tetragonal SmRh2B2C (No. 139), (101)-oriented surface, top layer Rh, then B / r²SCAN / workfunction 4.62 eV
A15 Mo3Al (Pm-3n), (100) surface, ending in Mo2Al over Mo / r²SCAN / workfunction 4.65 eV